crystal & theory & Hirshfeld charge on Nb in the product [e] & Hirshfeld charge on Si in the product [e] \\
\hline
insertion channel of the gas-phase SiHCl + NbF5 reaction leading to Nb(SiHClF)F4 & ωB97X-D3(BJ) & 0.95 & 0.28 \\